DFT results

Q: What does scalar-relativistic r2SCAN give for a single gas-phase pair of neutral Ba and Hf atoms (lowest electronic state obtained, classical binary collision, repulsive part of the potential only, energy in the centre-of-mass frame) (remark: not checked against measurements)?
A: The elastic momentum-transfer cross section Qm at 100 eV is 5.82 Å², the elastic momentum-transfer cross section Qm at 300 eV is 3.73 Å², the elastic momentum-transfer cross section Qm at 1000 eV is 2.12 Å² and the elastic momentum-transfer cross section Qm at 3000 eV is 1.20 Å².

Task: estimate the scalar-relativistic LDA result for a single gas-phase pair of neutral Ca and Ba atoms (lowest electronic state obtained, classical binary collision, repulsive part of the potential only, energy in the centre-of-mass frame) (remark: not checked against measurements; the basis may hold a barely bound electron too tightly).
Answer: elastic momentum-transfer cross section Qm at 1000 eV 1.47 Å² and elastic momentum-transfer cross section Qm at 3000 eV 0.737 Å²

Task: estimate the scalar-relativistic MP2 result for a single gas-phase pair of neutral N and Sr atoms (lowest electronic state obtained, classical binary collision, repulsive part of the potential only, energy in the centre-of-mass frame) (remark: not checked against measurements; less sure, as one determinant describes the pair poorly).
Answer: elastic momentum-transfer cross section Qm at 100 eV 2.58 Å², elastic momentum-transfer cross section Qm at 300 eV 1.53 Å², elastic momentum-transfer cross section Qm at 1000 eV 0.714 Å² and elastic momentum-transfer cross section Qm at 3000 eV 0.313 Å²

Q: What does scalar-relativistic r2SCAN give for a single gas-phase pair of neutral Ca and Pt atoms (lowest electronic state obtained, classical binary collision, repulsive part of the potential only, energy in the centre-of-mass frame) (remark: not checked against measurements)?
A: The elastic momentum-transfer cross section Qm at 100 eV is 4.18 Å², the elastic momentum-transfer cross section Qm at 300 eV is 2.69 Å², the elastic momentum-transfer cross section Qm at 1000 eV is 1.52 Å² and the elastic momentum-transfer cross section Qm at 3000 eV is 0.802 Å².

Task: estimate the scalar-relativistic ωB97M-V result for a single gas-phase pair of neutral F and Cs atoms (lowest electronic state obtained, classical binary collision, repulsive part of the potential only, energy in the centre-of-mass frame) (remark: not checked against measurements).
Answer: elastic momentum-transfer cross section Qm at 100 eV 3.28 Å², elastic momentum-transfer cross section Qm at 300 eV 2.04 Å², elastic momentum-transfer cross section Qm at 1000 eV 1.00 Å² and elastic momentum-transfer cross section Qm at 3000 eV 0.464 Å²

Task: estimate the scalar-relativistic CCSD(T) result for an isolated pair of neutral Cd and La atoms (lowest electronic state found, classical scattering by the repulsive part of the potential, by centre-of-mass energy) (remark: not checked against measurements; less sure, as one determinant describes the pair poorly).
Answer: elastic momentum-transfer cross section Qm at 100 eV 5.65 Å², elastic momentum-transfer cross section Qm at 300 eV 3.60 Å², elastic momentum-transfer cross section Qm at 1000 eV 2.07 Å² and elastic momentum-transfer cross section Qm at 3000 eV 1.12 Å²

Q: What does scalar-relativistic PBE0 give for a single gas-phase pair of neutral Sc and Br atoms (lowest electronic state obtained, classical binary collision, repulsive part of the potential only, energy in the centre-of-mass frame) (remark: not checked against measurements)?
A: The elastic momentum-transfer cross section Qm at 100 eV is 4.13 Å², the elastic momentum-transfer cross section Qm at 300 eV is 2.45 Å², the elastic momentum-transfer cross section Qm at 1000 eV is 1.20 Å² and the elastic momentum-transfer cross section Qm at 3000 eV is 0.587 Å².

Q: What does scalar-relativistic r2SCAN give for an isolated pair of neutral N and Cd atoms (lowest electronic state found, classical scattering by the repulsive part of the potential, by centre-of-mass energy) (remark: not checked against measurements)?
A: The elastic momentum-transfer cross section Qm at 100 eV is 2.74 Å², the elastic momentum-transfer cross section Qm at 300 eV is 1.59 Å², the elastic momentum-transfer cross section Qm at 1000 eV is 0.799 Å² and the elastic momentum-transfer cross section Qm at 3000 eV is 0.357 Å².

Task: estimate the scalar-relativistic LDA result for a single gas-phase pair of neutral Al and Cr atoms (lowest electronic state obtained, classical binary collision, repulsive part of the potential only, energy in the centre-of-mass frame) (remark: not checked against measurements).
Answer: elastic momentum-transfer cross section Qm at 100 eV 2.99 Å², elastic momentum-transfer cross section Qm at 300 eV 1.72 Å², elastic momentum-transfer cross section Qm at 1000 eV 0.777 Å² and elastic momentum-transfer cross section Qm at 3000 eV 0.352 Å²

Q: What does scalar-relativistic ωB97M-V give for an isolated pair of neutral C and Cu atoms (lowest electronic state found, classical scattering by the repulsive part of the potential, by centre-of-mass energy) (remark: not checked against measurements)?
A: The elastic momentum-transfer cross section Qm at 100 eV is 1.87 Å², the elastic momentum-transfer cross section Qm at 300 eV is 1.08 Å², the elastic momentum-transfer cross section Qm at 1000 eV is 0.519 Å² and the elastic momentum-transfer cross section Qm at 3000 eV is 0.214 Å².

Q: What does scalar-relativistic CCSD(T) give for a single gas-phase pair of neutral V and Se atoms (lowest electronic state obtained, classical binary collision, repulsive part of the potential only, energy in the centre-of-mass frame) (remark: not checked against measurements; less sure, as one determinant describes the pair poorly)?
A: The elastic momentum-transfer cross section Qm at 100 eV is 3.85 Å², the elastic momentum-transfer cross section Qm at 300 eV is 2.36 Å² and the elastic momentum-transfer cross section Qm at 1000 eV is 1.19 Å².

Q: What does scalar-relativistic MP2 give for a single gas-phase pair of neutral Be and Ru atoms (lowest electronic state obtained, classical binary collision, repulsive part of the potential only, energy in the centre-of-mass frame) (remark: not checked against measurements)?
A: The elastic momentum-transfer cross section Qm at 100 eV is 2.13 Å², the elastic momentum-transfer cross section Qm at 300 eV is 1.18 Å², the elastic momentum-transfer cross section Qm at 1000 eV is 0.533 Å² and the elastic momentum-transfer cross section Qm at 3000 eV is 0.223 Å².

Q: What does scalar-relativistic Hartree-Fock give for a single gas-phase pair of neutral As and Rb atoms (lowest electronic state obtained, classical binary collision, repulsive part of the potential only, energy in the centre-of-mass frame) (remark: not checked against measurements)?
A: The elastic momentum-transfer cross section Qm at 100 eV is 4.62 Å², the elastic momentum-transfer cross section Qm at 300 eV is 2.74 Å², the elastic momentum-transfer cross section Qm at 1000 eV is 1.45 Å² and the elastic momentum-transfer cross section Qm at 3000 eV is 0.762 Å².

Task: estimate the scalar-relativistic MP2 result for a single gas-phase pair of neutral P and Ta atoms (lowest electronic state obtained, classical binary collision, repulsive part of the potential only, energy in the centre-of-mass frame) (remark: not checked against measurements; less sure, as one determinant describes the pair poorly).
Answer: elastic momentum-transfer cross section Qm at 100 eV 3.97 Å², elastic momentum-transfer cross section Qm at 300 eV 2.45 Å² and elastic momentum-transfer cross section Qm at 1000 eV 1.28 Å²

Q: What does scalar-relativistic CCSD(T) give for a single gas-phase pair of neutral Pd and I atoms (lowest electronic state obtained, classical binary collision, repulsive part of the potential only, energy in the centre-of-mass frame) (remark: not checked against measurements)?
A: The elastic momentum-transfer cross section Qm at 100 eV is 5.35 Å².

Task: estimate the scalar-relativistic Hartree-Fock result for a single gas-phase pair of neutral Xe and Hf atoms (lowest electronic state obtained, classical binary collision, repulsive part of the potential only, energy in the centre-of-mass frame) (remark: not checked against measurements).
Answer: elastic momentum-transfer cross section Qm at 100 eV 6.19 Å², elastic momentum-transfer cross section Qm at 300 eV 3.83 Å², elastic momentum-transfer cross section Qm at 1000 eV 2.12 Å² and elastic momentum-transfer cross section Qm at 3000 eV 1.19 Å²